Computed values

an alpha-dimagnesium tricarbide(1 1 0) slab (Mg termination above C) was studied in DFT (r2SCAN), where its specific surface energy equals 0.98 J/m^2. The (101) surface of EuAu2Si2 [I4/mmm] (ending in half a plane of Eu over Au) was studied in DFT (r2SCAN), where its specific surface energy equals 1.03 J/m^2.